First-principles data

WTaC(11-20) slab (P3m1), film thickness 6.1 Å
functional: DFT-PBE
remark: doubtful: it includes the strain energy of another functional's geometry
γ_surf: 3.58 J m-2